Simulation summary

r2SCAN predicts that TiNbCr4 in F-43m has a lattice constant a of 6.867 Å, a density of 7.154 g/cm³ and a mean distance to the nearest neighbour of 2.567 Å.